Rb2MgS2 in Ibam
functional: DFT-HSE06
calculated band gap: 3.77 eV

tetragonal Ti₅GeO₁₂ in I4̄m2, tetragonal
functional: r2SCAN+U
calculated band gap: 2.56 eV

orthorhombic FeLiB₄ in Pbam, orthorhombic, no spin
functional: DFT-r2SCAN
calculated band gap: 0.00 eV

Cd11Si4O18F2 in P4mm
functional: DFT-HSE06
calculated band gap: 2.57 eV

hexagonal In₂SrP₂ in P6₃/mmc, hexagonal
functional: evGW0
calculated band gap: 1.17 eV

tetragonal Hf₃Ba₄O₉F₂ in P4/nmm, tetragonal
functional: r2SCAN+rVV10
calculated band gap: 3.80 eV

NaSbOF4 in C2/c
functional: DFT-HSE06
calculated band gap: 5.49 eV

monoclinic Sn₃Zr₄GaTe₂Se₂ in Pm, monoclinic
functional: DFT-r2SCAN
calculated band gap: 0.00 eV